First-principles data

Task: estimate the phonons alone in r2SCAN, at 300 K result for CsRh2Sb2 (space group I4/mmm).
Answer: electronic mean free path ℓ at room temperature calculated with r²SCAN 11.5 nm

Q: What does a learned potential, harmonic, on a structure that the potential relaxed and DFT didn't give for rhombohedral ZrOsH6 (space group R-3m, No. 166) (element: H)?
A: The wavenumber of the lowest-lying q = 0 optical phonon computed with an ML potential (negative for an unstable mode) is 44 cm-1, the maximum phonon frequency at Γ from a machine-learned interatomic potential (no NAC) is 2128 cm-1, the lowest phonon frequency at cell-doubling wavevectors from a machine-learning potential (negative if imaginary) is 57 cm-1, the most negative phonon frequency (MLIP, 0 if no imaginary modes) is 0 cm-1, the maximum phonon frequency (machine-learning potential) is 2130 cm-1 and the ⟨ωph⟩ (ML potential) is 880 cm-1.

Q: What does DFT (r2SCAN) give for tetragonal SrCu2 (space group I41/amd, No. 141)?
A: The heat of formation is -0.03 eV per atom.

Task: estimate the DFT (PBEsol) result for tetragonal YSbSe (space group I4/mmm, No. 139).
Answer: ρ 6.52 g/cc and density of states at the Fermi energy 0.09 per eV per atom

Task: estimate the DFT (r2SCAN) result for tetragonal LaPaO4 (space group I41/amd, No. 141).
Answer: net magnetic moment μ 0.00 μ_B/atom

Task: estimate the DFT (r2SCAN) result for Dy2O2Se (space group P-3m1) (temperature: 300).
Answer: κL along the highest-κ direction at room temperature (r2SCAN, BTE) 17.57 W/mK, average lattice thermal conductivity κL at room temperature without isotope scattering (Boltzmann transport equation, r2SCAN) 16.04 W/mK, τ_4ph⁻¹/τ_tot⁻¹ for heat-carrying modes (r2SCAN-BTE, T = 300 K) 6 % and Λ50 at room temperature (phonon BTE, r2SCAN) 45.3 nm

Q: What does r2SCAN+rVV10 give for tetragonal NaLiGa2S4 (space group I-4, No. 82)?
A: The B0 is 44 GPa.

Q: What does r2SCAN+rVV10 give for trigonal ScBr2 (space group P-3m1, No. 164)?
A: The mean atomic volume is 26.1 Å3/atom.

Task: estimate the r2SCAN+rVV10 result for Sr2ThSn2As4 (space group P-3m1).
Answer: heat of formation -1.08 eV per atom

Experiment gives NaSbSe2 (β, NaCl type, high-temperature modification, Fm-3m) a density of 4.68 g/cm³ (directly measured, not X-ray density).
Task: estimate the DFT (r2SCAN) result for NaSbSe2 (space group Fd-3m).
Answer: ρ 4.89 g/cc, decomposition energy (negative if stable) 37 meV per atom and E_coh 2.89 eV per atom

Task: estimate the DFT (PBE) result for tetragonal MgIn2 (space group I41/amd, No. 141) (wavelength: 633, thickness: 10).
Answer: minimum principal-axis plasma energy ħω_p,min 7.26 eV, reflectivity R(λ = 633 nm) 91 %, Q_LSP (−ε′/ε″) at 633 nm 3.10, L* 96, color coordinate a* 0.00 and b* 0.00

Task: estimate the DFT (r2SCAN) result for Ba2PbHfO6 (space group R-3).
Answer: ρ 8.32 g/cc, decomposition energy (negative if stable) -1 meV per atom and E_coh 5.82 eV per atom

Q: What does r2SCAN+rVV10 give for rhombohedral AcGaO (space group R-3m, No. 166)?
A: The mean atomic volume is 21.7 Å3/atom.

Q: What does r2SCAN+rVV10 give for trigonal BaMg2CoH7 (space group P3m1, No. 156)?
A: The net magnetic moment μ is 0.04 μ_B/atom.

Q: What does DFT (PBEsol) give for tetragonal Ti4MoTe4 (space group I4/m, No. 87)?
A: The heat of formation is -0.69 eV per atom.

Q: What does DFT (r2SCAN) give for YScC (space group R3m)?
A: The ρ is 3.97 g/cc, the decomposition energy (negative if stable) is 36 meV per atom, the E_coh is 5.72 eV per atom and the density of states at the Fermi energy is 0.39 per eV per atom.

Q: What does DFT (r2SCAN) give for LiTiPt2 (space group Fm-3m)?
A: The heat of formation is -0.89 eV per atom.

Task: estimate the hybrid DFT (HSE06) result for Cs2Pb2ClF5 (space group Imm2).
Answer: theoretical band gap 4.27 eV

Q: What does DFT (r2SCAN) give for tetragonal KNa2CuO2 (space group I4mm, No. 107)?
A: The net magnetic moment μ is 0.00 μ_B/atom.

Task: estimate the DFT (r2SCAN) result for monoclinic BaS2 (space group C2/c, No. 15).
Answer: heat of formation -1.67 eV per atom

Task: estimate the DFT (r2SCAN) result for monoclinic Hf6SbTe (space group C2, No. 5).
Answer: net magnetic moment μ 0.00 μ_B/atom

Q: What does DFT (r2SCAN) give for orthorhombic NaSbSCl2 (space group Cmcm, No. 63)?
A: The mean atomic volume is 31.5 Å3/atom.

Q: What does DFT (r2SCAN) give for triclinic KIO3 (space group P1, No. 1)?
A: The ε∞ is 3.19, the frequency of the softest optical mode at the Brillouin-zone center is 31 cm-1, the maximum phonon frequency ω_max at Γ (with NAC) is 811 cm-1 and the mean polar phonon frequency is 107 cm-1.

As measured, SiO2 (hexagonal, P3121) has a band gap of 8.9 eV (direct).
Q: What does hybrid DFT (HSE06) give for orthorhombic SiO2 (space group Pna21, No. 33)?
A: The theoretical band gap is 7.59 eV.